Within PBEsol + Kubo-Greenwood, randomly distributed substitutional Ru on Ni sites in nickel monosilicide (Pnma, No. 62) (mean over directions with stationary atoms, defect-to-lattice-site ratio 3.1:100, or 6% of the nickel positions) is found to have a residual (zero-temperature) resistivity of 30.6 uOhm cm and a residual resistivity per unit defect concentration of 9.8 μΩ cm per % of sites.